CsRbPbBrI3 in Imm2 by r2SCAN (remark: doubtful: the cell and its end members may not have kept one structure) => mixing enthalpy with respect to Immm Cs2PbBrI3 and Immm Rb2PbBrI3 0.484 meV per atom